When [Cu(H2O)6]²⁺ + CH3S⁻ = [Cu(CH3S)(H2O)4]⁺ + 2 H2O (aqueous) (ligand, in any protonation state: methanethiolate) is calculated with ωB97M-V/C-PCM//B3LYP-D4 with no outer waters (remark: the same calculation in ωB97M-V/SMD missed its lab check), the log stability constant (log₁₀ K) at 25 °C is 18.3.

When the aqueous equilibrium [Sn(H2O)5]²⁺ + C2H3O2⁻ ⇌ [Sn(C2H3O2)(H2O)3]⁺ + 2 H2O (ligand, in any protonation state: acetate) is calculated with PBE0-D3(BJ)/SMD//B3LYP-D4 with 12 explicit outer waters (remark: the same calculation in ωB97M-V/SMD missed its lab check; the method's mean absolute error on like measurements is 2.2 log units), the log stability constant (log₁₀ K) at 25 °C is 2.6.

We ran r2SCAN-D4/SMD//B3LYP-D4 with no outer waters on the aqueous equilibrium [Ru(H2O)6]³⁺ + C2H3N3 ⇌ [Ru(C2H3N3)(H2O)5]³⁺ + H2O (ligand, in any protonation state: 1,2,4-triazole) (remark: the same calculation in ωB97M-V/SMD missed its lab check; the method's mean absolute error on like measurements is 8.8 log units) and found that its log stability constant (log₁₀ K) at 25 °C is 10.3.

We ran PBE0-D3(BJ)/SMD//B3LYP-D4 with no outer waters on the formation of [VF6]³⁻ and H2O from [VF5(H2O)]²⁻ and F⁻ in aqueous solution (remark: the same calculation in ωB97M-V/SMD missed its lab check; the method's mean absolute error on like measurements is 8.8 log units) and found that its log stability constant (log₁₀ K) at 25 °C is 5.6.

When [In(H2O)6]3+ + C2H3O3- = [In(C2H3O3)(H2O)4]2+ + 2 H2O (aqueous) (ligand, in any protonation state: glycolate) is calculated with DLPNO-CCSD(T)/CBS//B3LYP-D4 plus ωB97M-V/SMD solvation with no outer waters (remark: the same calculation in ωB97M-V/SMD missed its lab check; the method's mean absolute error on like measurements is 9.5 log units), the log stability constant (log₁₀ K) at 25 °C is 11.9.

We ran PBE0-D3(BJ)/SMD//B3LYP-D4 with 12 explicit outer waters on the binding of NO3⁻ to [Cu(H2O)4]⁺ in water to form [Cu(NO3)(H2O)3] and H2O (ligand, in any protonation state: nitrate) (remark: the same calculation in ωB97M-V/SMD missed its lab check; the method's mean absolute error on like measurements is 2.2 log units) and found that its log stability constant (log₁₀ K) at 25 °C is 0.0.

We ran ωB97M-V/C-PCM//B3LYP-D4 with no outer waters on the aqueous-phase ligand exchange [Zn(H2O)6]²⁺ + C2H3O2⁻ → [Zn(C2H3O2)(H2O)5]⁺ + H2O (ligand, in any protonation state: acetate) (remark: the same calculation in ωB97M-V/SMD missed its lab check) and found that its log stability constant (log₁₀ K) at 25 °C is 11.8.

When the aqueous equilibrium [Fe(H2O)6]³⁺ + C3H3N2⁻ ⇌ [Fe(C3H4N2)(OH)(H2O)4]²⁺ + H2O (ligand, in any protonation state: pyrazole) is calculated with ωB97M-V/C-PCM//B3LYP-D4 with no outer waters (remark: the same calculation in ωB97M-V/SMD missed its lab check), the log stability constant (log₁₀ K) at 25 °C is 38.2.

We ran r2SCAN-D4/SMD//B3LYP-D4 with no outer waters on the aqueous-phase ligand exchange [Cu(H2O)4]⁺ + CH2N5⁻ → [Cu(CH2N5)(H2O)] + 3 H2O (ligand, in any protonation state: 5-aminotetrazolate) (remark: the same calculation in ωB97M-V/SMD missed its lab check; the method's mean absolute error on like measurements is 8.8 log units) and found that its log stability constant (log₁₀ K) at 25 °C is 11.9.

We ran ωB97M-V/SMD//B3LYP-D4 with no outer waters on [Bi(H2O)8]3+ + C5H7O2- = [Bi(C5H7O2)(H2O)6]2+ + 2 H2O (aqueous) (ligand, in any protonation state: acetylacetonate) (remark: this method missed its lab check; the method's mean absolute error on like measurements is 8.1 log units) and found that its log stability constant (log₁₀ K) at 25 °C is 18.5 and its ΔG° of reaction at 25 °C is -105.5 kJ/mol.

We ran ωB97M-V/SMD//B3LYP-D4 with 12 explicit outer waters on the aqueous complexation reaction [Co(H2O)6]3+ + C3H4N2 = [Co(C3H4N2)(H2O)5]3+ + H2O (ligand, in any protonation state: pyrazole) (remark: this method missed its lab check; the method's mean absolute error on like measurements is 1.8 log units) and found that its log stability constant (log₁₀ K) at 25 °C is 6.6 and its ΔG° of reaction at 25 °C is -37.8 kJ/mol.

We ran r2SCAN-D4/SMD//B3LYP-D4 with 12 explicit outer waters on the stepwise complex formation [GeCl5(H2O)]⁻ + Cl⁻ ⇌ [GeCl6]²⁻ + H2O in water (remark: the same calculation in ωB97M-V/SMD missed its lab check; the method's mean absolute error on like measurements is 1.9 log units) and found that its log stability constant (log₁₀ K) at 25 °C is -8.2.